First-principles data

crystal  space group  system  theory  remark  result
In₂GaSb₃  No. 44  -  DFT (PBE)  doubtful  θ_D from elastic constants 200.7 K
hexagonal MoP  -  (11-20) slab, 9.6 Å film  DFT-LDA  -  E_vac − E_F 4.78 eV
Li₂BiNbO₆  No. 148  -  MACE-MPA-0 (machine-learned potential)  -  E_f -1.97 eV per atom
ZrTiO₄  No. 13  -  rigid-ion Morse (force field)  -  mean atomic volume 12.8 Å^3/atom